α-quartz silica in P3_221, (F_O–Al_Si) defect complex, charge +1, spin 1/2, about C1 symmetry, nucleus: O with 2 Si at 1.60 to 1.62 Å, 5.03 Å from the atom with the most spin by HSE06 (remark: HSE06, which gave the structure, may spread the hole too far) -> ¹⁷O A_iso -4.45 MHz, axial component of the ¹⁷O hyperfine tensor, (A∥ − A_iso)/2 -3.25 MHz, C_Q(¹⁷O) -5.23 MHz, η_EFG 0.29, spin-up minus spin-down electron count in the atom's Voronoi cell 0.018 electrons, spin-up minus spin-down s occupation in the atom's PAW sphere 0.001 electrons
monoclinic hafnium oxide in P2_1/c, Cr_Hf center, charge -1, spin 3/2, about C1 symmetry, nucleus: O with 1 Cr at 1.94 Å and 2 Hf at 2.04 to 2.05 Å, 1.94 Å from the atom with the most spin by DD-PBE0 on HSE06 geometries -> ¹⁷O A_iso 2.42 MHz, axial component of the ¹⁷O hyperfine tensor, (A∥ − A_iso)/2 2.05 MHz, C_Q(¹⁷O) -2.00 MHz, spin-up minus spin-down electron count in the atom's Voronoi cell 0.008 electrons